Calculated properties

Task: estimate the HSE06 result for BiSbO4 (bismuth antimonate) [Pnna].
Answer: computed minimum direct band gap 4.25 eV and bandgap calculated with spin–orbit coupling (SOC) 3.95 eV

Q: What does HSE06 give for K2MgSnS4 [I-42m]?
A: The computed minimum direct band gap is 3.65 eV.

Task: estimate the HSE06 result for Sr2HfSiO6 [Fm-3m].
Answer: computed minimum direct band gap 5.99 eV

Task: estimate the r2SCAN+rVV10 result for Y2Ge3Te6 [C2/m].
Answer: computed minimum direct band gap 1.23 eV

Task: estimate the HSE06+D3 result for CuAlPI [R3m].
Answer: computed minimum direct band gap 3.17 eV, bandgap calculated with spin–orbit coupling (SOC) 2.36 eV, theoretical density 4.54 g/cm³ and E_compound − E_competing phases 120 meV atom⁻¹

Task: estimate the HSE06 result for MgV2O6 (magnesium metavanadate) [C2/m].
Answer: computed minimum direct band gap 4.46 eV, theoretical density 3.10 g/cm³ and E_compound − E_competing phases 22 meV atom⁻¹

Task: estimate the HSE06+D3 result for Cd2TiS4 [I-42m].
Answer: computed minimum direct band gap 3.05 eV, bandgap calculated with spin–orbit coupling (SOC) 2.51 eV, theoretical density 3.92 g/cm³ and E_compound − E_competing phases 163 meV atom⁻¹

Q: What does r2SCANh give for NaSr3GaAs2Te2 [P21/c]?
A: The computed minimum direct band gap is 1.96 eV, the bandgap calculated with spin–orbit coupling (SOC) is 1.83 eV, the theoretical density is 4.59 g/cm³ and the E_compound − E_competing phases is 31 meV atom⁻¹.

Q: What does HSE06 give for Ge2(CN2)3 [R-3c]?
A: The computed minimum direct band gap is 4.02 eV, the bandgap calculated with spin–orbit coupling (SOC) is 4.02 eV, the theoretical density is 1.73 g/cm³ and the E_compound − E_competing phases is 302 meV atom⁻¹.

Task: estimate the HSE06 result for LaLu(BO3)2 [P2_1/m].
Answer: computed minimum direct band gap 6.13 eV

Task: estimate the HSE06 result for In2VO4(AsO4) [Amm2].
Answer: computed minimum direct band gap 4.26 eV

Task: estimate the HSE06 result for PbMgTeO6 [P-31c].
Answer: computed minimum direct band gap 2.98 eV and bandgap calculated with spin–orbit coupling (SOC) 2.95 eV

Q: What does HSE06 give for Hg5Cd5Te2S8 [P-4]?
A: The computed minimum direct band gap is 0.94 eV.

Q: What does HSE06 give for Na2NiAl10O17 [R-3m]?
A: The computed minimum direct band gap is 4.92 eV.

Q: What does HSE06 give for IrAsS [Pca2_1]?
A: The computed minimum direct band gap is 3.02 eV.

Task: estimate the HSE06 result for Ca3TeSe2 [P-3m1].
Answer: computed minimum direct band gap 3.20 eV and bandgap calculated with spin–orbit coupling (SOC) 2.02 eV